Computed values

ordered Al0.75In0.25P0.5As0.25Sb0.25 (P1) by GFN1-xTB (tight binding) -> Voigt–Reuss–Hill shear modulus 24.04 GPa, aggregate Young's modulus Y (VRH) 52.74 GPa, maximum zone-centre vibrational frequency of the computational cell 458.8 cm-1, energy of mixing ΔE_mix (reference states: In4P2AsSb and Al4P2AsSb, both in space group I-4) -213.2 meV per atom, ν_VRH 0.097, estimated Vickers hardness (empirical correlation) 3.630 GPa
TaV2N (C2/m) by PET-OMat-S (machine-learned potential) -> Voigt–Reuss–Hill shear modulus 104.2 GPa, aggregate Young's modulus Y (VRH) 271.2 GPa, ν_VRH 0.301, polycrystalline P-wave velocity 6.098 km/s, transverse wave speed cT in a polycrystalline solid 3.253 km/s, Debye temperature derived from elastic moduli 466.0 K
ScBa2TaO6 (Amm2) by r2SCAN -> Voigt–Reuss–Hill shear modulus 83.78 GPa, aggregate Young's modulus Y (VRH) 208.2 GPa, ν_VRH 0.243, polycrystalline P-wave velocity 5.931 km/s, transverse wave speed cT in a polycrystalline solid 3.456 km/s, Debye temperature derived from elastic moduli 472.2 K
ordered Cu3In0.5Ga0.5 (P-6m2) by PET-MAD-S 1.6 (machine-learned potential) -> Voigt–Reuss–Hill shear modulus 50.33 GPa, aggregate Young's modulus Y (VRH) 132.2 GPa, second-order elastic constant C11 178.8 GPa, second-order elastic constant C12 92.23 GPa, second-order elastic constant C13 78.58 GPa, second-order elastic constant C33 209.1 GPa
HfSn3S3Se5 (P3m1) by SevenNet-0+D3(BJ) (machine-learned potential) -> Voigt–Reuss–Hill shear modulus 15.06 GPa, aggregate Young's modulus Y (VRH) 39.15 GPa, second-order elastic constant C11 96.80 GPa, second-order elastic constant C12 37.26 GPa, second-order elastic constant C13 15.01 GPa, second-order elastic constant C33 28.25 GPa
diindium pentatelluride (I4/m) by MACE-MPA-0 (machine-learned potential) -> Voigt–Reuss–Hill shear modulus 11.35 GPa, aggregate Young's modulus Y (VRH) 26.29 GPa, second-order elastic constant C11 24.44 GPa, second-order elastic constant C12 -1.81 GPa, second-order elastic constant C13 9.43 GPa, second-order elastic constant C33 46.53 GPa
sodium hexabromoplatinate (R-3) by rVV10 -> Voigt–Reuss–Hill shear modulus 9.07 GPa, aggregate Young's modulus Y (VRH) 23.61 GPa, second-order elastic constant C11 35.70 GPa, second-order elastic constant C12 14.96 GPa, second-order elastic constant C13 13.77 GPa, second-order elastic constant C33 25.34 GPa
BaFeSO6 (P312) by PBEsol -> Voigt–Reuss–Hill shear modulus 55.15 GPa, aggregate Young's modulus Y (VRH) 144.2 GPa, second-order elastic constant C11 256.0 GPa, second-order elastic constant C12 109.2 GPa, second-order elastic constant C13 62.37 GPa, second-order elastic constant C33 176.6 GPa